* orthorhombic Pb6ZnSnSe3Te5 (Amm2, #38): DFT-HSE06 (remark: doubtful: it includes the strain energy of another functional's geometry) energy of mixing from Pb6Sn2Se3Te5 and Pb6Zn2Se3Te5 in the Amm2 structure 4.740 meV/atom